First-principles data

grattarolaite (Fe3O3(PO4)) by r2SCAN+U → Fe RMS displacement per axis at 0 K 0.040 Å, P RMS displacement per axis at 0 K 0.041 Å, O RMS displacement per axis at 0 K 0.060 Å
monoclinic Mg2Pt3O8 [C2/m], T = 600 K by r2SCAN → median free path of the heat carriers 48 nm, median group velocity of heat-carrying phonons 2.9 km s⁻¹, κ-weighted median phonon relaxation time 13 ps
trigonal Ag2GaAlO4 [P-3m1], T = 600 K by r2SCAN → median free path of the heat carriers 16 nm, median group velocity of heat-carrying phonons 4.0 km s⁻¹, κ-weighted median phonon relaxation time 4.2 ps
tetragonal AgCuCdGeSe4 [I-4] by HSE06+SOC → intrinsic carrier concentration at 600 K 7.7e+15 per cm³, intrinsic carrier concentration at 900 K 2e+17 per cm³